First-principles data

* Pu₄SO₃F₄ [I-42m, #121]: PBEsol (remark: doubtful: the cell and its end members may not have kept one structure) energy of mixing ΔE_mix (reference states: PuOF and PuSF, both in space group P4/nmm) 93.39 meV atom⁻¹
* Pu₄S₃OF₄ [I-42m, #121]: PBEsol (remark: doubtful: the cell and its end members may not have kept one structure) energy of mixing ΔE_mix (reference states: PuOF and PuSF, both in space group P4/nmm) 70.58 meV atom⁻¹
* Pu2SOF2 [P-4m2]: HSE06 (remark: doubtful: it includes the strain energy of another functional's geometry) energy of mixing ΔE_mix (reference states: PuOF and PuSF, both in space group P4/nmm) 196.0 meV atom⁻¹